| Compound | Case | Method | Remark | Result |
|---|---|---|---|---|
| amorphous Ga-Zn oxide (Ga:Zn = 1:1) | Zn atom (with a share of the trapped electrons; neighbours O at 1.94, 2.01 and 2.16 Å; nearest metal Ga at 2.53 Å; 1.73 Å from the defect) at an O vacancy with one H 2.5 Å away (charge -1; as H on metal; the missing O was bonded to 1 Ga and 2 Zn; the metals nearest to the vacant site are Ga at 1.6 Å, Zn at 1.7 Å, Zn at 2.2 Å, Ga at 2.9 Å and Ga at 3.3 Å) | r2SCAN | such values missed their lab check; a learned potential made the glass; metals trap two of the electrons; the sign means little, as η is near 1 | ⁶⁷Zn quadrupolar coupling constant C_Q 23.1 MHz; η_Q 0.89 |
| a-GaZnO (Ga:Zn = 1:5) | Zn atom (with a share of the trapped electrons; neighbours O at 1.99, 1.99 and 2.00 Å; nearest metal Ga at 2.38 Å; 2.64 Å from the defect) at an O vacancy holding one H (charge -1; as H on metal; the missing O was bonded to 1 Ga and 3 Zn; nearest metals Ga at 1.7 Å, Zn at 1.8 Å, Zn at 2.3 Å, Zn at 2.6 Å and Zn at 3.1 Å) | HSE06 on r2SCAN geometries | such values missed their lab check; a learned potential made the glass; it may ionize in a larger cell; metals trap two of the electrons, and in HSE06 such forms are almost never as stable as charge +1 | ⁶⁷Zn quadrupolar coupling constant C_Q -11.3 MHz; η_Q 0.50 |
| a-InZnO (In:Zn = 1:2) | Zn atom (bonded to 4 O at 1.94 to 2.00 Å), non-defective cell, melt-quench realization 4 | HSE06 on r2SCAN geometries | such values missed their lab check; a learned potential made the glass | ⁶⁷Zn quadrupolar coupling constant C_Q 18.8 MHz |
| amorphous Ga-Zn oxide (Ga:Zn = 2:1) | Zn atom (bonded to 4 O; to 5 O without the defect; 3.93 Å from the defect) at an O vacancy (charge 0; the missing O was bonded to 3 Ga; nearest metals Ga at 1.3 Å, Ga at 1.8 Å, Ga at 2.9 Å, Zn at 3.4 Å and Ga at 3.5 Å) | r2SCAN | such values missed their lab check; a learned potential made the glass; includes a lasting rearrangement of the glass | ⁶⁷Zn quadrupolar coupling constant C_Q 31.8 MHz; η_Q 0.51 |
| amorphous InGaZnO_x (In/Ga/Zn molar ratio 1/3/6) | Zn atom (bonded to 4 O; 2.03 Å from the defect) at an O vacancy (charge +2; the missing O was bonded to 1 Ga and 3 Zn; nearest metals Zn at 2.0 Å, Zn at 2.5 Å, Zn at 2.8 Å, Zn at 2.8 Å and Ga at 3.0 Å) | LAK on r2SCAN geometries | such values missed their lab check; a learned potential made the glass; includes a lasting rearrangement of the glass | ⁶⁷Zn quadrupolar coupling constant C_Q 36.7 MHz |
| amorphous Ga-Zn oxide (Ga:Zn = 1:2) | Zn atom (bonded to 4 O; 2.52 Å from the defect) at an O vacancy holding two H (charge +2; as one H on metal and a hydroxyl; the missing O was bonded to 1 Ga and 3 Zn; nearest metals Ga at 1.7 Å, Zn at 2.1 Å, Zn at 2.3 Å, Zn at 2.9 Å and Ga at 3.4 Å) | HSE06 on r2SCAN geometries | such values missed their lab check; a learned potential made the glass | ⁶⁷Zn quadrupolar coupling constant C_Q 18.3 MHz |
| a-InZnO (In:Zn = 1:5) | Zn atom (neighbours O at 1.89, 1.90, 1.91 and 2.26 Å; nearest metal Zn at 2.89 Å; 2.17 Å from the defect) at interstitial H (charge +1; as a hydroxyl; nearest metals Zn at 2.2 Å, Zn at 2.4 Å, Zn at 2.4 Å, Zn at 2.7 Å and In at 2.7 Å) | HSE06 on r2SCAN geometries | such values missed their lab check; a learned potential made the glass; includes a lasting rearrangement of the glass | ⁶⁷Zn quadrupolar coupling constant C_Q 38.4 MHz; η_Q 0.45 |
| amorphous InGaZnO_x (In/Ga/Zn molar ratio 3/1/1) | Zn atom (bonded to 4 O at 1.93 to 2.08 Å), non-defective cell, melt-quench realization 7 | r2SCAN | such values missed their lab check; a learned potential made the glass; the sign means little, as η is near 1 | ⁶⁷Zn quadrupolar coupling constant C_Q 13.4 MHz; η_Q 1 |
| a-InGaZnO₄ (cooling rate 270 K/ps) | Zn atom (bonded to 4 O; 3.61 Å from the defect) at an O vacancy with one H 3.5 Å away (charge -1; as H on metal; the missing O was bonded to 1 In and 3 Zn; the metals nearest to the vacant site are In at 1.6 Å, In at 1.8 Å, Zn at 2.0 Å, Zn at 3.6 Å and In at 3.9 Å) | r2SCAN | such values missed their lab check; a learned potential made the glass; metals trap two of the electrons, and in HSE06 such forms are almost never as stable as charge +1; includes a lasting rearrangement of the glass | ⁶⁷Zn quadrupolar coupling constant C_Q 41.7 MHz; η_Q 0.31 |
| amorphous InGaZnO_x (In/Ga/Zn molar ratio 1/3/2) | Zn atom (bonded to 5 O; to 4 O without the defect; 2.55 Å from the defect) at interstitial H (charge -1; as a hydroxyl; nearest metals Ga at 2.5 Å, Zn at 2.5 Å, Zn at 2.6 Å, Ga at 2.7 Å and In at 2.9 Å) | r2SCAN | such values missed their lab check; a learned potential made the glass; metals trap two of the electrons, and in HSE06 such forms are almost never as stable as charge +1; includes a lasting rearrangement of the glass | ⁶⁷Zn quadrupolar coupling constant C_Q -16.8 MHz; η_Q 0.41 |
| amorphous In-Ga-Zn oxide (In:Ga:Zn = 2:1:3) | Zn atom (bonded to 4 O; 3.06 Å from the defect) at an O vacancy holding two H (charge 0; as two H on metals; the missing O was bonded to 1 Ga and 3 Zn; nearest metals Zn at 1.9 Å, Zn at 2.0 Å, Zn at 2.5 Å, Ga at 3.2 Å and Zn at 3.3 Å) | r2SCAN | such values missed their lab check; a learned potential made the glass; the sign means little, as η is near 1 | ⁶⁷Zn quadrupolar coupling constant C_Q 11.7 MHz; η_Q 0.97 |
| amorphous In-Ga-Zn oxide (In:Ga:Zn = 3:1:2) | Zn atom (bonded to 4 O; 3.17 Å from the defect) at an O vacancy (charge +2; the missing O was bonded to 2 In, 1 Ga and 1 Zn; nearest metals In at 1.9 Å, Ga at 2.0 Å, In at 2.6 Å, In at 2.9 Å and Zn at 3.2 Å) | LAK on r2SCAN geometries | such values missed their lab check; a learned potential made the glass; includes a lasting rearrangement of the glass; the sign means little, as η is near 1 | ⁶⁷Zn quadrupolar coupling constant C_Q -21.2 MHz |
| amorphous InGaZnO_x (In/Ga/Zn molar ratio 10/1/1) | Zn atom (bonded to 4 O; 3.68 Å from the defect) at an O vacancy holding two H (charge 0; as two H on metals; the missing O was bonded to 2 Ga and 1 Zn; nearest metals Ga at 1.6 Å, Ga at 2.1 Å, Zn at 2.1 Å, Ga at 3.2 Å and In at 3.5 Å) | r2SCAN | such values missed their lab check; a learned potential made the glass; includes a lasting rearrangement of the glass | ⁶⁷Zn quadrupolar coupling constant C_Q 22.7 MHz; η_Q 0.26 |
| amorphous InGaZnO_x (In/Ga/Zn molar ratio 3/2/1) | Zn atom (neighbours O at 1.98, 1.99, 2.01 and 2.01 Å; nearest metal Ga at 3.29 Å; 2.78 Å from the defect) at interstitial H (charge +1; as a hydroxyl; nearest metals Ga at 2.5 Å, In at 2.7 Å, Zn at 2.8 Å, Ga at 3.1 Å and In at 3.1 Å) | LAK on r2SCAN geometries | such values missed their lab check; a learned potential made the glass; includes a lasting rearrangement of the glass | ⁶⁷Zn quadrupolar coupling constant C_Q -11.6 MHz; η_Q 0.63 |
| amorphous InGaZnO_x (In/Ga/Zn molar ratio 2/1/1) | Zn atom (bonded to 4 O; 3.72 Å from the defect) at an O vacancy holding one H (charge -1; as H on metal; the missing O was bonded to 1 Ga and 2 Zn; nearest metals Zn at 1.6 Å, Ga at 1.6 Å, Zn at 2.6 Å, Zn at 2.7 Å and Zn at 3.4 Å) | LAK on r2SCAN geometries | such values missed their lab check; a learned potential made the glass; it may ionize in a larger cell; metals trap two of the electrons, and in HSE06 such forms are almost never as stable as charge +1 | ⁶⁷Zn quadrupolar coupling constant C_Q 17.9 MHz |
| amorphous InGaZnO_x (In/Ga/Zn molar ratio 2/1/2) | Zn atom (bonded to 4 O at 1.95 to 2.05 Å), non-defective cell, melt-quench realization 7 | HSE06 on r2SCAN geometries | such values missed their lab check; a learned potential made the glass | ⁶⁷Zn quadrupolar coupling constant C_Q 8.1 MHz |
| amorphous InGaZnO_x (In/Ga/Zn molar ratio 5/1/6) | Zn atom (bonded to 5 O; 3.99 Å from the defect) at an O vacancy holding one H (charge -1; as H on metal; the missing O was bonded to 4 Zn; nearest metals Zn at 1.8 Å, Zn at 1.9 Å, Zn at 2.1 Å, Zn at 2.1 Å and Ga at 3.5 Å) | LAK on r2SCAN geometries | such values missed their lab check; a learned potential made the glass; it may ionize in a larger cell; metals trap two of the electrons, and in HSE06 such forms are almost never as stable as charge +1 | ⁶⁷Zn quadrupolar coupling constant C_Q 20.6 MHz |
| amorphous In-Zn oxide (In:Zn = 1:3) | Zn atom (neighbours O at 1.96, 2.07 and 2.09 Å; H at 1.67 Å; nearest metal Zn at 2.84 Å; 1.67 Å from the defect) at an O vacancy holding one H (charge -1; as H on metal; the missing O was bonded to 3 In and 1 Zn; nearest metals In at 1.6 Å, In at 2.0 Å, Zn at 2.3 Å, In at 2.7 Å and In at 3.6 Å) | LAK on r2SCAN geometries | such values missed their lab check; a learned potential made the glass; it may ionize in a larger cell; metals trap two of the electrons, and in HSE06 such forms are almost never as stable as charge +1 | ⁶⁷Zn quadrupolar coupling constant C_Q -25.6 MHz; η_Q 0.34 |